First-principles data

Q: What does r2SCAN+rVV10 give for amorphous Ge14Te34Se30S22 (remark: a learned potential made the glass; this method failed its lab check; its conductivities tend to be low)?
A: The Allen-Feldman thermal conductivity at 600 K is 0.129 W/m·K.

Task: estimate the r2SCAN+rVV10 result for (In₂O₃)₀.₆₂₆(SnO₂)₀.₂₉₃(ZrO₂)₀.₀₈₁ glass (remark: a learned potential made the glass; this method failed its lab check; its conductivities tend to be low).
Answer: Allen-Feldman thermal conductivity at 100 K 0.453 W/m·K, Allen-Feldman thermal conductivity at 150 K 0.597 W/m·K, Allen-Feldman thermal conductivity at 200 K 0.696 W/m·K, Allen-Feldman thermal conductivity at 250 K 0.764 W/m·K, Allen-Feldman thermal conductivity at 400 K 0.868 W/m·K and Allen-Feldman thermal conductivity at 500 K 0.898 W/m·K

Task: estimate the r2SCAN+rVV10 result for Si₅₆N₄₄ glass (2.637 g/cm3) (remark: a learned potential made the glass; this method failed its lab check; its conductivities tend to be low).
Answer: Allen-Feldman thermal conductivity at 600 K 1.24 W/m·K

Q: What does r2SCAN+rVV10 give for amorphous As49Sb16S22Se13 (remark: a learned potential made the glass; this method failed its lab check; its conductivities tend to be low)?
A: The Allen-Feldman thermal conductivity at 600 K is 0.157 W/m·K.

Q: What does r2SCAN+rVV10 give for (HfO₂)₀.₉₅₈(Al₂O₃)₀.₀₄₂ glass (remark: a learned potential made the glass; this method failed its lab check; its conductivities tend to be low)?
A: The Allen-Feldman thermal conductivity at 600 K is 0.995 W/m·K.

Q: What does r2SCAN+rVV10 give for amorphous Sb45Ge18S31Se6 (remark: a learned potential made the glass; this method failed its lab check; its conductivities tend to be low)?
A: The Allen-Feldman thermal conductivity at 600 K is 0.160 W/m·K.

Task: estimate the r2SCAN+rVV10 result for Ge₄₄Si₂₂Se₃₄ glass (at.%) (remark: a learned potential made the glass; this method failed its lab check; its conductivities tend to be low).
Answer: Allen-Feldman thermal conductivity at 100 K 0.212 W/m·K, Allen-Feldman thermal conductivity at 150 K 0.233 W/m·K, Allen-Feldman thermal conductivity at 200 K 0.243 W/m·K, Allen-Feldman thermal conductivity at 250 K 0.248 W/m·K, Allen-Feldman thermal conductivity at 400 K 0.253 W/m·K and Allen-Feldman thermal conductivity at 500 K 0.255 W/m·K

Task: estimate the r2SCAN+rVV10 result for Al₀.₈Hf₀.₂O₀.₆₄N₀.₆₄ glass (remark: a learned potential made the glass; this method failed its lab check; its conductivities tend to be low).
Answer: Allen-Feldman thermal conductivity at 100 K 0.379 W/m·K, Allen-Feldman thermal conductivity at 150 K 0.611 W/m·K, Allen-Feldman thermal conductivity at 200 K 0.798 W/m·K, Allen-Feldman thermal conductivity at 250 K 0.940 W/m·K, Allen-Feldman thermal conductivity at 400 K 1.18 W/m·K and Allen-Feldman thermal conductivity at 500 K 1.26 W/m·K